DFT results

Q: What does DFT-HSE06 give for the CsNa2TaS4(100) surface (I-42m) (10.8 Å film)?
A: The surface energy γ is 0.23 J m-2.

Q: What does DFT-HSE06 give for the IrCo2Ga(110) surface (F-43m) (8.2 Å film) (remark: doubtful: it includes the strain energy of another functional's geometry)?
A: The surface energy γ is 1.44 J m-2.

Task: estimate the PET-OMAD-S (machine-learned potential) result for the TaIrRh(10-10) surface (P6_3/mmc) (15.2 Å film).
Answer: surface energy γ 2.65 J m-2

Task: estimate the DFT-PBEsol result for the BaCrO4(001) surface (Cmcm) (11.9 Å film).
Answer: surface energy γ 0.23 J m-2

Q: What does PET-MAD-S 1.6 (machine-learned potential) give for the Pb3Sn2S3Se2(110) surface (I4mm) (8.9 Å film)?
A: The surface energy γ is 0.27 J m-2.

Task: estimate the PET-OMAD-S (machine-learned potential) result for the (101) surface of Sr5CaZn4 (P4/mmm) (11.3 Å film).
Answer: surface energy γ 0.59 J m-2

Task: estimate the rMS-RPBEl result for the (110) surface of VRu3Si2 (P4/mmm) (8.2 Å film) (remark: doubtful: it includes the strain energy of another functional's geometry).
Answer: surface energy γ 2.08 J m-2

Task: estimate the WC result for the NbNi2(001) surface (I4/mmm) (3.9 Å film) (remark: doubtful: it includes the strain energy of another functional's geometry).
Answer: surface energy γ 2.71 J m-2

Q: What does WC give for the (110) surface of Y3AuZn2 (P4/mmm) (10.0 Å film) (remark: doubtful: it includes the strain energy of another functional's geometry)?
A: The surface energy γ is 1.38 J m-2.

Task: estimate the PET-OMat-S (machine-learned potential) result for the (010) surface of YAlN2 (Pna21) (10.5 Å film).
Answer: surface energy γ 1.37 J m-2

Task: estimate the DFT-r2SCAN result for the PbN3Br(010) surface (Pnma) (4.2 Å film).
Answer: surface energy γ 0.12 J m-2

Q: What does HISS give for the RuAsSe(100) surface (P2_1/c) (11.2 Å film) (remark: doubtful: it includes the strain energy of another functional's geometry)?
A: The surface energy γ is 1.26 J m-2.